Simulation summary

We ran r2SCAN on the (110) surface plane of Heusler Co2MnSn (terminated by Co2MnSn over Co2MnSn) and found that its vertical relaxation of surface cobalt (negative towards the centre of the slab) is 0.04 Å, its vertical relaxation of surface manganese (negative towards the centre of the slab) is -0.11 Å and its vertical relaxation of surface tin (negative towards the centre of the slab) is 0.12 Å.